DFT results

| compound | case | functional | remark | result |
|---|---|---|---|---|
| dissociation of adsorbed CH₃OH into adsorbed CH₂OH and H on CH₂CHCHCH₂-precovered Ru(0001) (2.0 CH₂CHCHCH₂ per nm²) | 1.02 nm² surface supercell | RPBE//rev-vdW-DF2 | any barrier to entering the layer is left out | energy of the transition state relative to the gas-phase reactant 1.06 eV |
| reaction Rh(EtCp)(cod)* → Rh(cyclo[CCH2CH2CHCHCH2CH2CH])(EtCp)* + H* on Rh(211) precovered with 1.1 (EtCp) per nm² | 1.78 nm² cell, cod: 1,5-cyclooctadiene | r²SCAN+rVV10//rev-vdW-DF2 | the same calculation in rev-vdW-DF2 missed its lab check on clean surfaces' barriers; DFT didn't follow the whole path; the slab's lower magnetic state isn't used | energy of the transition state relative to the gas-phase reactant -2.92 eV |
| N₂H₄* decomposition to 2 NH₂* on the (321) surface of molybdenum already carrying 2.4 cyclopentadienyl (Cp) groups per square nanometer | 1.67 nm² surface supercell | rev-vdW-DF2 | this method missed its lab check on clean surfaces' barriers; the layer has a lower arrangement that the search missed; any barrier to entering the layer is left out | energy of the transition state relative to the gas-phase reactant -1.12 eV |
| splitting of surface-bound MoO₂Br₂ into adsorbed MoOBr₂ and one oxygen adatom on the silicon-terminated (112) face of tetragonal MoSi₂ precovered with 6.5 bromine atoms per square nanometer | 1.24 nm² surface supercell | RPBE//rev-vdW-DF2 | the layer has a lower arrangement that the search missed; the saddle has no imaginary mode on a rigid slab; the surface itself rearranges | energy of the transition state relative to the gas-phase reactant 1.86 eV; energy of the transition state less that on the clean surface, both relative to the gas 2.89 eV |
| dissociation of adsorbed CH₃CHCH₂ into adsorbed CH₂CHCH₂ and H on CO-precovered Ir(211) (7.3 CO per nm²) | 1.09 nm² surface supercell | rev-vdW-DF2 | this method missed its lab check on clean surfaces' barriers; the layer has a lower arrangement that the search missed; the barrier may be too high, as the path starts above the reactants' lowest state; the layer rearranges into a higher form than its reference, and a lower one may exist; any barrier to entering the layer is left out | energy of the transition state relative to the gas-phase reactant -1.04 eV |